| Formula | Space group | Functional | Remark | Result |
|---|---|---|---|---|
| AlKS$_{3}$ | Cmc2$_{1}$ | BEEF-vdW | - | electron effective mass m* 0.82 m_e |
| Ag$_{2}$MgSrSi$_{2}$ | P$\bar{3}$m1 | HSEsol | - | volume per atom 20.2 Å³/atom |
| In$_{4}$PAs$_{2}$Sb | P$\bar{4}$2m | DFT-PBEsol | without LO-TO splitting | highest phonon wavenumber at q = 0 (without LO–TO splitting) 285 cm^-1 |
| AlGa$_{2}$ScN$_{4}$ | Amm2 | DFT-PBEsol | - | harmonic average of the effective mass of holes over crystal directions 1.666 m_e; G$_{H}$ 73.74 GPa; aggregate Young's modulus Y (VRH) 193.9 GPa; Voigt-Reuss-Hill Poisson ratio ν$_{VRH}$ 0.315; polycrystalline longitudinal elastic wave velocity v$_{l}$ 7.637 km s⁻¹ |